Q: What does r²SCAN+rVV10 give for BaMg2Cl6 (barium magnesium chloride) (space group P-31m)?
A: The effective mass of holes in the a–b plane is 9.2 m_e and the c-axis hole effective mass is 2.9 m_e.

Task: estimate the r2SCAN meta-GGA result for SrKAsO4 (space group P2_12_12_1).
Answer: hole effective mass along a 7.8 m_e, c-axis hole effective mass 11 m_e and b-axis hole mass m_h,b 12 m_e

Q: What does r²SCAN+rVV10 give for CuICl (space group P-1)?
A: The hole eff. mass (9° from c) is 1.2 m_e, the hole effective mass at 17° from [1−10] is 2.6 m_e and the hole effective mass at 25° from [11−1] is 14 m_e.

Task: estimate the r²SCAN+rVV10 result for C8H4N2 (space group P2_1/c).
Answer: hole effective mass m_h* at 13° from the (100) normal 1.4 m_e, b-axis hole mass m_h,b 2.7 m_e and hole eff. mass (13° from c) 4.4 m_e

Task: estimate the r²SCAN+rVV10 result for C13H11N3O7 (space group P2_1).
Answer: hole effective mass along a 9.6 m_e and b-axis hole mass m_h,b 9.8 m_e

Task: estimate the r2SCAN meta-GGA result for phase III potassium nitrate.
Answer: effective mass of holes in the a–b plane 3.0 m_e and c-axis hole effective mass 14 m_e

Task: estimate the r2SCAN meta-GGA result for BaPd4O8 (barium palladium oxide) (space group R-3m).
Answer: effective mass of holes in the a–b plane 3.6 m_e and c-axis hole effective mass 36 m_e

Q: What does r²SCAN+U+rVV10 give for Na3Tl3VBr8 (sodium thallium vanadium bromide) (space group R-3m)?
A: The effective mass of holes in the a–b plane is 6.0 m_e and the c-axis hole effective mass is 3.6 m_e.

Q: What does r2SCAN meta-GGA give for Sm3GaO6 (samarium gallium oxide) (space group Cmc2_1)?
A: The c-axis hole effective mass is 0.90 m_e, the b-axis hole mass m_h,b is 7.8 m_e and the hole effective mass along a is 11 m_e.

Task: estimate the r2SCAN meta-GGA result for KPdCr2O8 (potassium palladium chromium oxide) (space group P-3).
Answer: effective mass of holes in the a–b plane 2.1 m_e

Task: estimate the r²SCAN+U result for Ba2YCr3O7 (space group Pmmm).
Answer: c-axis hole effective mass 0.53 m_e, hole effective mass along a 2.3 m_e and b-axis hole mass m_h,b 2.9 m_e

Q: What does r2SCAN meta-GGA give for RbCu(SO4)2 (space group P-1)?
A: The hole effective mass m_h* at 4° from [010] is 3.5 m_e and the hole effective mass m_h* at 5° from the (100) normal is 10 m_e.

Q: What does r2SCAN meta-GGA give for RbLiThO3 (rubidium lithium thorium oxide) (space group Cmcm)?
A: The c-axis hole effective mass is 0.65 m_e and the hole effective mass along a is 2.1 m_e.

Task: estimate the r²SCAN+U+rVV10 result for Cs2SrCrCl6 (cesium strontium chromium chloride) (space group I4/mmm).
Answer: effective mass of holes in the a–b plane 16 m_e and c-axis hole effective mass 0.87 m_e

Q: What does r²SCAN+U give for MgMn6Nb4O18 (magnesium manganese niobium oxide) (space group P3)?
A: The effective mass of holes in the a–b plane is 5.3 m_e.

Task: estimate the r²SCAN+rVV10 result for CuLaSrTeS2 (space group Cmcm).
Answer: hole effective mass along a 0.26 m_e, c-axis hole effective mass 1.9 m_e and b-axis hole mass m_h,b 42 m_e

Task: estimate the r2SCAN meta-GGA result for Sn2Be2As3P (space group C2).
Answer: hole eff. mass (13° from ab-plane normal) 0.23 m_e, b-axis hole mass m_h,b 0.33 m_e and hole effective mass at 13 degrees from the crystallographic a direction 0.67 m_e

Q: What does r2SCAN meta-GGA give for K2AuHF6 (space group P-1)?
A: The hole effective mass at 5° from [011] is 2.7 m_e and the hole effective mass m_h* at 6° from the (100) normal is 18 m_e.

Q: What does r²SCAN+U give for SrCrF4 (space group C2/c)?
A: The b-axis hole mass m_h,b is 12 m_e, the c-axis hole effective mass is 14 m_e and the effective mass of holes normal to the (100) plane is 27 m_e.

Q: What does r²SCAN+U+rVV10 give for Ba2MnBr6 (barium manganese bromide) (space group P2_1/c)?
A: The hole eff. mass (9° from ab-plane normal) is 20 m_e.

Q: What does r²SCAN+rVV10 give for K2Ag2HfTe4 (space group C222)?
A: The b-axis hole mass m_h,b is 0.40 m_e, the hole effective mass along a is 0.97 m_e and the c-axis hole effective mass is 1.2 m_e.

Q: What does r²SCAN+U give for NiFeO5P (space group Pnma)?
A: The hole effective mass along a is 1.6 m_e, the b-axis hole mass m_h,b is 1.7 m_e and the c-axis hole effective mass is 14 m_e.

Task: estimate the r2SCAN meta-GGA result for Ag9Ge2O11N (space group P1).
Answer: hole effective mass at 13° from [111] 3.8 m_e, hole effective mass at 17° from [1−1−1] 5.8 m_e and hole effective mass at 21° from [01−1] 20 m_e

Q: What does r2SCAN meta-GGA give for Li4TmY3Se8 (lithium thulium yttrium selenide) (space group R-3m)?
A: The effective mass of holes in the a–b plane is 1.9 m_e and the c-axis hole effective mass is 0.36 m_e.

Task: estimate the r2SCAN meta-GGA result for Ga2Pt2TiHfLi2 (space group P-4m2).
Answer: effective mass of holes in the a–b plane 0.88 m_e and c-axis hole effective mass 1.2 m_e

Q: What does r²SCAN+U give for alpha-CrPO4-type SrCo2FeP3O12?
A: The c-axis hole effective mass is 2.1 m_e and the hole effective mass along a is 5.0 m_e.

Q: What does r²SCAN+rVV10 give for CaGe3Br8 (space group R-3m)?
A: The effective mass of holes in the a–b plane is 1.1 m_e and the c-axis hole effective mass is 1.4 m_e.

Q: What does r²SCAN+rVV10 give for CsNaZnS2 (cesium sodium zinc sulfide) (space group C2/c)?
A: The hole effective mass m_h* at 9° from the (100) normal is 0.82 m_e, the b-axis hole mass m_h,b is 2.5 m_e and the hole eff. mass (9° from c) is 2.8 m_e.

Q: What does r²SCAN+rVV10 give for PuFr2O2Cl4 (space group C2/m)?
A: The b-axis hole mass m_h,b is 2.3 m_e, the hole eff. mass (29° from ab-plane normal) is 5.7 m_e and the hole effective mass at 5° from [10−1] is 9.4 m_e.

Q: What does r2SCAN meta-GGA give for Li2NH14B3 (space group Pnma)?
A: The b-axis hole mass m_h,b is 1.6 m_e, the hole effective mass along a is 6.0 m_e and the c-axis hole effective mass is 11 m_e.

Task: estimate the r2SCAN meta-GGA result for magnetoplumbite-type lead hexaaluminate.
Answer: effective mass of holes in the a–b plane 1.5 m_e

Task: estimate the r²SCAN+rVV10 result for Cs2ThBr8 (cesium thorium bromide) (space group C2/m).
Answer: b-axis hole mass m_h,b 0.92 m_e, hole effective mass at 3° from [10−1] 12 m_e and hole effective mass at 22° from [101] 28 m_e